First-principles data

TiV6Cr2 in C2/m / DFT-r2SCAN / Bader partial charge averaged over Ti sites: 0.93 e / Bader partial charge averaged over V sites: 0.10 e / Bader partial charge averaged over Cr sites: -0.77 e
NbMnO₄ in I4̄m2 / r²SCAN+U / Bader partial charge averaged over Mn sites: 1.86 e / Bader partial charge averaged over Nb sites: 2.91 e / Bader partial charge averaged over O sites: -1.19 e